Simulation summary

orthorhombic YInTe3 (Cmc21, no. 36) was studied in r2SCAN+rVV10, where its theoretical band gap equals 1.1 eV.
Within DFT-HSE06, tetragonal Ga4AlN5 (I-4m2, no. 119) is found to have a theoretical band gap of 3.4 eV. As measured, Al0.2Ga0.8N (alloy, P63mc) has an optical gap of 3.88 eV (film, n-type, on sapphire, from transmission cut-off near 320 nm, nominal composition, optical transmission).
Ta2AlC MAX phase (P63/mmc, no. 194) was studied in DFT-r2SCAN, where its theoretical band gap equals 0.0 eV. Experimentally, it has a band gap of 0 eV (211 MAX phase, a metal, no gap).
trigonal BaZnO2 (P3121, no. 152) was studied in evGW0, where its theoretical band gap equals 4.7 eV.